First-principles data

O2Ti-II, neutral titanium vacancy, 24-atom cell, O-rich / rSCAN (remark: doubtful: it includes the strain energy of another functional's geometry) / formation energy 6.21 eV
cubic BiNa3 / SevenNet-l3i5+D3(BJ) (machine-learned potential) / volume 25.9 Å³/atom
Ge2OSe7Sn2, atomically thin sheet / PBEsol / work function 5.59 eV
CsCl-type BrK, tellurium substitutional on bromine, 1 in 16 / PBEsol+D3(BJ) (remark: doubtful: it includes the strain energy of another functional's geometry) / substitution energy 3.75 eV
Y2O3 in Pbcn / LDA / calculated band gap 4.16 eV [lab value: Y2O3 (cubic, Ia-3): band gap 5.6 eV]
orthorhombic Ca2Sn(001) surface, 9.6 Å film / optB88-vdW / calculated band gap 0.00 eV [lab value: bulk Ca2Sn (PbCl2 type, Pnma): band gap 0.9 eV]
CHfNZr in R3m, #160, neutral zirconium on the hafnium site, 28-atom cell, from the pure elements / MACE-MPA-0 (machine-learned potential) / formation energy 0.23 eV
Al3As3Ga2Sb2 in Cm, #8 / PET-OMAD-S (machine-learned potential) / lowest optical phonon at the zone centre (negative if imaginary) 52.27 cm⁻¹
ordered Hg0.5Zn0.5F2, (100) surface slab, about 10 Å thick ({110} on the underlying tetragonal axes), with Cl for the outermost F / LDA / mean distance to the nearest neighbour 2.096 Å / height between the outermost atoms 10.45 Å / distance from a replaced site to the nearest atom of the rest of the film 2.286 Å
Cu2Na in Fd-3m, #227, zirconium substitutional on sodium, 1 in 8 / PBEsol+SOC (remark: doubtful: it includes the strain energy of another functional's geometry) / substitution energy -0.47 eV
NNaO2(010) surface in Imm2, #44, 10.8 Å film / PBEsol+D3(BJ) (remark: doubtful: it includes the strain energy of another functional's geometry) / surface energy 0.50 J/m2
O3SbTi(11-20) surface in R3m, #160, 8.5 Å film / LDA (remark: doubtful) / work function 3.46 eV